Within B3LYP-D4/C-PCM with no outer waters, aqueous [VO(C6H6O7)(OH)(H2O)] (distorted octahedral, singlet, ligand bound by 1 alcohol O and 2 carboxyl O, protonated at carboxyl O ×2; ligand, in any protonation state: citrate) is found to have a bond length from V to the ligand's alcohol O of 1.809 Å, a min. V–O bond length (ligand carboxyl O) of 1.968 Å, a longest V–O coordination bond length to a carboxyl donor atom of 2.537 Å, a V–O_oxo distance of 1.576 Å, a V–OH bond length of 1.795 Å and a bond length R(V–OH₂) of 2.076 Å.